RuSi in Pm-3m, #221, germanium hopping between interstitial positions by r²SCAN -> m_Ge, lowest-energy state 0 Bohr magnetons, defect relaxation volume in the ground state 27.1 Å^3, shortest Ge–Ru interatomic distance in the most stable configuration 2.58 angstrom, shortest Ge–Si interatomic distance in the most stable configuration 2.73 angstrom
Ni2Al3 in P-3m1, #164, vacancy-mediated migration of germanium, from substitutional Ge on the Ni sublattice plus an Ni vacancy, the most stable pair having Ge on an Al site by r²SCAN -> m_Ge at the TS 0 Bohr magnetons, transition-state relaxation volume 10.1 Å^3, shortest Ge-Ni interatomic distance at the saddle point 2.38 angstrom, shortest Ge-Al interatomic distance at the saddle point 2.61 angstrom